DFT results

hexagonal W5N6 (P63/mcm) was studied in DFT (r2SCAN), where its stiffness matrix element C11 equals 656 GPa, its stiffness matrix element C12 equals 224 GPa, its stiffness matrix element C13 equals 164 GPa, its stiffness matrix element C33 equals 757 GPa and its stiffness matrix element C44 equals 248 GPa.
Within r²SCAN+rVV10 shifted to the HSE06 gap, Cs2SiTe2S (C2/m) is found to have a refractive index for 589 nm light polarised parallel to the b-axis of 2.03, a refractive index at 57° from [001] at a wavelength of 589 nm of 2.21 and a real part of the refractive index at 589 nm with the electric field 19° off the a axis of 2.35.
Within DFT (r2SCAN), hexagonal PdMnAs (P-62m) is found to have a L* (CIELAB colour) of 74, a CIELAB a* of 4, a CIELAB b* (+ yellow, − blue) of 5 and a chroma (C*ab) of 6.
Sc2Rh5Ga (Pbam) was studied in DFT (r2SCAN), where its average interband dielectric loss factor ε″ over the 800–2500 nm band equals 50.
Within DFT (r2SCAN), rhombohedral Hg2LiNaF6 (R-3) is found to have a Hg 5d orbital occupancy per atom of 9.9, an occupied Hg 5d band center relative to the valence band maximum of -3.45 eV, a F 2p orbital occupancy per atom of 5.7 and an occupied F 2p band center relative to the valence band maximum of -1.65 eV.
NiIrSn2 (Pmma) was studied in DFT (r2SCAN), where its nickel 3d density of states at the Fermi energy per eV per nickel atom equals 0.52, its iridium 5d density of states at the Fermi energy per eV per iridium atom equals 0.54, its tin 5s density of states at the Fermi energy per eV per tin atom equals 0.054 and its tin 5p density of states at the Fermi energy per eV per tin atom equals 0.32.
hexagonal AlNb4C2As (P-6m2) was studied in DFT (r2SCAN), where its reflectivity at 450 nm equals 52 %, its reflectivity at 550 nm equals 49 %, its reflectivity at 633 nm equals 50 % and its reflectivity at 650 nm equals 50 %.
Within DFT (r2SCAN), orthorhombic Ir5RuY6 (Immm) is found to have an average volume per atom of 19.8 Å³ per atom.